Computed values

a Ga dangling bond (backed by three N) with Si in place of the Ga near the interface of SiO2 on the polar faces of Al0.25Ga0.75N, 0.5 Å into the Al0.25Ga0.75N from interface 1, the metal face, (0001), of Al0.25Ga0.75N against SiO2 by r²SCAN (remark: one site in one model; one charge is only metastable; the carrier is trapped on other atoms nearby; the same calculation in HSE06 missed its lab check) => energy of the 0/-1 transition level relative to the valence-band edge of Al0.25Ga0.75N 2.99 eV
HfO2 (space group Pca21), In on Hf's site, net spin 1 μB at charge -2 and 0 μB at charge -3 by DD-r²SCAN (remark: one charge is never the lowest (negative U); the same atoms are lower as another defect; such barriers missed their lab check, and real ones can be far lower) => classical thermal barrier for electron capture from the 1D configuration-coordinate model, starting charge state -2 0.02 eV, electron capture barrier from Marcus theory (initial charge state -2) 0.02 eV
clean anatase TiO2(101) surface, F atom (bonded to Xe) of intact adsorbed XeF2, adsorbate coverage of 0.86 per nm² by r²SCAN ΔSCF on r²SCAN+rVV10 geometries (remark: not checked against measurements; at best metastable, as a reacted form is lower) => initial-state component of the F 1s binding energy shift with respect to F bound to Xe in gaseous XeF2 1.25 eV
indium-doped ZrO2 in the polar Pca2_1 phase, In on 6.25% of cation sites with compensating V_O on 1.56% of O sites, 0% biaxial strain relative to the polar phase's (111) plane, lowest-energy orientation for this phase, one Zr30In2O63 SQS cell by HSE06 on r²SCAN+rVV10 geometries (remark: not checked against measurements) => energy relative to the polar orthorhombic Pca2_1 film 0.0 meV per formula unit
polar o-phase (Pca21) HfO2 (100) film with 6 layers of metal ions and vacuum on both sides, polar axis c, 1×2 cell, bare, 2 Lu for Hf and 1 O vacancy per 51 Å² cell, dopants in the middle layers by r²SCAN+rVV10 (remark: not checked against measurements; the doped film is only metastable) => mean doping-induced bond-vector change in cation layer 1 from the surface, averaged over both faces 0.18 Å, mean doping-induced bond-vector change in cation layer 2 from the surface, averaged over both faces 0.22 Å, mean doping-induced bond-vector change in cation layer 3 from the surface, averaged over both faces 0.22 Å
diamond cubic Si (space group Fd-3m), Pt on Si's site next to S on Si's site, charge -2, C1 symmetry, local vibrational mode: the highest of 2, an asymmetric Si-S-Si stretch by PBEsol at r²SCAN's lattice => harmonic vibrational frequency (64-site supercell, single k-point) 564 cm-1
(Sc, F) co-substituted perovskite BaZrO3 (1 Sc on Zr sites and 1 F on O sites per 8 formula units), most stable of the arrangements considered, mechanically free, symmetry Pm by r²SCAN+rVV10 (remark: not checked against measurements; its symmetry isn't settled) => proportion of the valence band edge derived from oxygen states 0.99, relative contribution of Zr orbitals to the CB edge 0.86, relative contribution of Ba orbitals to the CB edge 0.06
amorphous Ga-Zn oxide (Ga:Zn = 1:5), O atom (bonded to 4 Zn; 2.72 Å from the defect) at interstitial H (charge -1; as H on metal; nearest metals Zn at 1.6 Å, Zn at 1.8 Å, Zn at 3.0 Å, Zn at 3.0 Å and Zn at 3.2 Å) by HSE06 on r²SCAN geometries (remark: such values missed their lab check; a learned potential made the glass; usually not the lowest form at this charge) => nuclear quadrupole coupling constant C_Q of ¹⁷O 1.69 MHz
excess nitrogen atom in a-Ta50N32O18, in a single cell, highest saddle point of the easiest unbounded migration path, Ta neighbours at 1.98, 2.03, 2.08, 2.13 Å, ZPE-uncorrected by r²SCAN (remark: not checked against measurements; a most stable site has a host atom moved to another place, and a lower one may have been missed; an unconverged hop may be higher; exchange with the host's own atoms wasn't searched, and may be easier; for H in metallic glasses such barriers are mostly above the measured ones; a learned potential made the glass) => diffusion energy barrier 2.37 eV
protonolysis reaction IrCl3 + (CH3)3CNH2 → Ir((CH3)3CNH)Cl2 + HCl in the gas phase by ωB97X-D3(BJ) => r(Ir–Cl) of the reacting bond in the first reactant 2.18 Å, BO_Mayer(Ir–Cl) of the reacting bond in reactant 1 1.14, Hirshfeld charge q_Ir in reactant 1 0.28 e, H–N bond length (reacting bond, second reactant) 1.02 Å, H-N Mayer BO (reacting bond, reactant 2) 0.99
amorphous ternary oxide containing indium and gallium in a mole ratio of 1 to 2, Ga atom (bonded to 5 O; to 4 O without the defect; 3.82 Å from the defect) at interstitial H (charge +1; as a hydroxyl; nearest metals Ga at 2.5 Å, Ga at 2.6 Å, Ga at 2.8 Å, Ga at 2.9 Å and In at 3.1 Å) by HSE06 on r²SCAN geometries (remark: such values missed their lab check; a learned potential made the glass; includes a lasting rearrangement of the glass) => ⁷¹Ga QCC (C_Q) -30.5 MHz
W substituting for Ir at the Σ3 (112)[1-10] symmetric tilt grain boundary in CsCl-type IrAl, one solute atom per 0.88 nm² by r²SCAN (remark: not checked against measurements) => segregation energy at the free surface without solute redistribution after cleavage, zero at a substitutional site in bulk IrAl (negative = segregates) 0.69 eV
amorphous multicomponent oxide with In, Ga and Zn cations in a mole ratio of 1:2:1, O atom (bonded to 2 Ga and 1 Zn; 3.67 Å from the defect) at an O vacancy with one H 3.9 Å away (charge -1; as H on metal; the missing O was bonded to 1 In, 2 Ga and 1 Zn; the metals nearest to the vacant site are Ga at 1.8 Å, In at 2.0 Å, In at 2.2 Å, Zn at 2.5 Å and In at 3.2 Å) by HSE06 on r²SCAN geometries (remark: such values missed their lab check; a learned potential made the glass; the structure isn't a minimum in HSE06; metals trap two of the electrons, and in HSE06 such forms are almost never as stable as charge +1) => nuclear quadrupole coupling constant C_Q of ¹⁷O 4.76 MHz
amorphous InGaZnO4 (cooled at 270 K/ps), hydroxyl's O at interstitial H (charge -1; with two electrons trapped on metals) by LAK on r²SCAN geometries (remark: such values missed their lab check; a learned potential made the glass; some sites may ionize in a larger cell; some sites aren't minima in HSE06; most sites include a lasting rearrangement of the glass; most sites are probably less stable than at charge +1) => absolute value of C_Q(¹⁷O), averaged over 34 sites 5.74 MHz, ¹⁷O C_Q magnitude (min of 34 sites) 3.51 MHz, max abs(C_Q) of ¹⁷O over 34 sites 7.45 MHz, 1σ spread in the magnitude of C_Q(¹⁷O) across 34 sites 1.11 MHz
bridged organosilica glass (SiCOH) with 25% CH2 and 75% O bridges (simulated as Si32C16O48H32), reaction Si-C + HBr → Si-Br + H-C of one molecule with one Si-C bond, a single 1.87 Å bond, picked for its low TS energy, between the attacked Si (bound to 2 O, 2 C) and the leaving C (bound to 2 H, 2 Si, angles to the bond 108°, 108°, 120°) by r²SCAN+rVV10 (remark: this method missed its lab check on reaction energies; the glass is a bond-switching model) => net reaction energy E_rxn (reference: molecule in vacuum and empty glass matrix, negative values favorable) 0.11 eV
TaC (space group Fm-3m), Rh migration by the vacancy mechanism, on Ta's site, paired with a vacancy of Ta by optB86b-vdW on r²SCAN geometries (remark: the same calculation in r2SCAN missed its lab check) => extrinsic diffusion activation energy (fixed vacancy concentration) 4.38 eV
the reaction NH2NH* → NHNH* + H* on Ir(100) by optB88-vdW//rev-vdW-DF2 (remark: not checked against measurements) => surface reaction energy ΔE, each adsorbate in its own cell -0.79 eV
polar orthorhombic (Pca21) Hf0.5Zr0.5O2 with Mg on 6.25% of the cation sites and W on 6.25% of the cation sites, stress-free, one quasi-random Hf14Zr14Mg2W2O64 cell, lowest unconstrained path found for polarization reversal in 32 formula units by HSE06 on r²SCAN+rVV10 geometries => calculated Eg (at the transition state) 4.27 eV
near-interface O vacancy in HfO2/GaN(0001), a-HfO2/GaN(0001) Ga-face, interface 1, 0.8 Å into the a-HfO2, site bonded to 1 Ga and 2 Hf by HSE (remark: one site in one model) => total spin magnetization in charge state +2 0.00 μ_B, minimum cross-vacancy Ga-Hf distance, q = +2 4.11 Å
m-zirconium dioxide, Cl_O–Ga_Zr, charge -1, spin 1/2, on the O site with 3 Zr at a mean 2.09 Å, about C1 symmetry, nucleus: Zr with 7 O at 2.05 to 2.30 Å, 5.64 Å from the atom with the most spin by PBEsol on HSE06 geometries (remark: this charge is never the stable one) => Voronoi spin population of the atom 0.011 electrons
hydroxylated hexagonal La2O3(0001) at a coverage of 10.0 OH per nm², band of the bend of OH bonded to Hf and two La (the 3rd highest in wavenumber of 4 such; one mode per cell) at the reacting site after the step O-HfCl3* + H2O → O-HfCl2(OH)* + HCl (earlier: HfCl4 binds at O-H and loses Cl as HCl), in-plane cell area of 1.2 nm² by GGA-PBEsol (remark: such values missed their lab check in r2SCAN+rVV10; one of several forms of this termination; the product may have lower forms; less sure, as it couples to atoms that were held) => harmonic frequency 899 cm-1
amorphous ternary oxide containing gallium and zinc in a mole ratio of 5 to 1, O atom (bonded to 3 Ga; 3.17 Å from the defect) at an O vacancy holding one H (charge -1; as H on metal; the missing O was bonded to 3 Ga; nearest metals Ga at 1.8 Å, Ga at 1.8 Å, Ga at 1.9 Å, Zn at 3.6 Å and Ga at 3.6 Å) by r²SCAN (remark: such values missed their lab check; a learned potential made the glass; metals trap two of the electrons) => nuclear quadrupole coupling constant C_Q of ¹⁷O 5.34 MHz, asymmetry ηQ of the quadrupole coupling tensor 0.26
amorphous multicomponent oxide with In, Ga and Zn cations in a mole ratio of 3:1:1, In atom (bonded to 4 O and 1 H; to 5 O without the defect; 1.77 Å from the defect) at an O vacancy holding one H (charge -1; as H on metal; the missing O was bonded to 2 In and 2 Zn; nearest metals Zn at 1.7 Å, In at 1.9 Å, Zn at 2.2 Å, In at 2.4 Å and Zn at 3.3 Å) by HSE06 on r²SCAN geometries (remark: such values missed their lab check, which had only other elements; a learned potential made the glass; it may ionize in a larger cell; metals trap two of the electrons, and in HSE06 such forms are almost never as stable as charge +1) => C_Q (e²qQ/h) of ¹¹⁵In 226 MHz
1L Al2Se2Te (α-In2Se3 prototype, bottom→top Se-Al-Se-Al-Te), initialized polar with the tetrahedrally coordinated metal underneath the octahedrally coordinated one, then relaxed by HSE06 on r²SCAN+rVV10 geometries (remark: not checked against measurements) => zone-center VBM energy with the top-side vacuum level set to zero -5.616 eV, Γ-valley conduction band edge Ec relative to the vacuum level on the upper side -4.696 eV
α-cristobalite SiO2(101) with 4.9 F per nm², one impact of a neutral 50 eV Ar atom, incident along the normal, on a line that passes 0.67 Å from F 0.9 Å above the top and 1.21 Å from Si 0.6 Å below the top, slab at 0 K, depths below the host's highest atom, negative above it by r²SCAN molecular dynamics (remark: one trajectory, not a mean) => projectile depth at 26.6 fs -0.93 Å, projectile depth at 33.4 fs -0.47 Å, projectile depth at 66.1 fs -0.22 Å, projectile depth at 112.8 fs -1.47 Å, projectile depth at 132.6 fs -2.15 Å, projectile depth at 169.2 fs -3.47 Å
diamond(111), with one H on each top C atom, band of the symmetric C-H stretch of CH3 bonded to N (6 modes per cell) at the reacting site after the step C-H* + Hf(NMe2)4 → C-Hf(NMe2)3* + HNMe2, 0.9 nm² cell by r²SCAN+rVV10 (remark: the product may have lower forms) => min. harmonic freq. in the band 2919 cm-1, highest harmonic frequency in the band 2930 cm-1, harmonic frequency (E ⊥ surface) 2930 cm-1, ω_harm (E ∥ surface) 2922 cm-1
IrO2 (space group P42/mnm), Sb migration by the vacancy mechanism, on Ir's site, paired with a vacancy of Ir by RPBE on r²SCAN geometries (remark: not checked against measurements; a structure wasn't relaxed in its final electronic state; activation energies built on it missed their lab check) => 3D migration barrier 4.26 eV, highest saddle-point energy for solute jumps, relative to the most stable solute–vacancy pair 3.16 eV
wurtzite ZnO alloyed with Na and Sc at 8.33% and 8.33% of the cation sites, respectively, no applied stress, one quasirandom Zn40Na4Sc4O48 supercell, lowest-energy route found for polarity inversion of 48 f.u., path unconstrained by HSE06 on r²SCAN+rVV10 geometries => calculated Eg (at the transition state) 2.73 eV
B-niobium(V) oxide (space group C2/c), Co_Nb center, each chemical potential set to the energy per atom of the pure element by rev-vdW-DF2 with HSE06 band edges (remark: not checked against measurements) => formation energy ΔEf with the Fermi level at the center of the bandgap 8.06 eV, stable charge state q at midgap EF -2 e
amorphous multicomponent oxide with In, Ga and Zn cations in a mole ratio of 2:3:1, O atom (neighbours Ga at 1.89 Å (which has 4 O), Zn at 1.98 Å (4 O), In at 2.13 Å (4 O), Ga at 2.18 Å (5 O); 3.51 Å from the defect) at an O vacancy holding one H (charge 0; as H on metal; the missing O was bonded to 2 In and 2 Ga; nearest metals Ga at 2.0 Å, In at 2.1 Å, Ga at 2.2 Å, In at 2.2 Å and Zn at 3.4 Å) by LAK on r²SCAN geometries (remark: not checked against measurements; a learned potential made the glass; it may ionize in a larger cell; this form is never the stable one in HSE06) => isotropic component of the ¹⁷O hyperfine tensor -87.0 MHz, ¹⁷O hyperfine tensor eigenvalue closest to zero -78.0 MHz, intermediate-magnitude principal value of the ¹⁷O hyperfine tensor -78.0 MHz, ¹⁷O hyperfine tensor eigenvalue of greatest magnitude -105 MHz
amorphous In-Ga-Zn oxide (In:Ga:Zn = 1:1:2), O atom (bonded to 2 In and 2 Zn at 1.90 to 2.34 Å), defect-free, quenched sample 7 by r²SCAN with semicore states (remark: such values missed their lab check; a learned potential made the glass) => nuclear quadrupole coupling constant C_Q of ¹⁷O 2.54 MHz
P63mc 4H-SiC with 2.78% Cd occupancy of the Si sublattice (1.3×10²¹ cm⁻³), r2SCAN cell dimensions of the dopant-free crystal, periodic neutral dopants, h site 4-fold coordinated by C, local point group 3m, spin-orbit effects excluded by r²SCAN (remark: not checked against measurements; another form is close in energy, and other methods may prefer it; one dopant per cell can't show mixed charge states) => no. of free carriers per dopant (host conduction or valence band) 0.00